HSE06 run on rhombohedral I₃Sb finished: calculated bandgap = 2.62 eV [expt.: band gap = 2.3 eV]
HSE06 run on monoclinic As₂I₂Sb₂Se₅ (C2) finished: calculated bandgap = 1.46 eV